compound & space group & system & theory & remark & electron work function [eV] \\
\hline
La1 Mn2 N1 Si1 & Cmcm, orthorhombic & (1 0 0) slab, 3.8 Å slab & N12 & not the ground state & 3.05 \\
MgB4 (magnesium tetraboride) & Pnma, orthorhombic & (0 0 1) slab, 11.1 Å slab & r²SCAN & - & 3.64 \\
Co1 Hf1 Si1 & Pnma, orthorhombic & (0 0 1) slab, 10.5 Å slab & r²SCAN+rVV10+SOC & - & 3.72 \\
Co1 P1 Pd1 & P4/nmm, tetragonal & (1 0 0) slab, 5.3 Å slab & PBEsol & - & 4.94 \\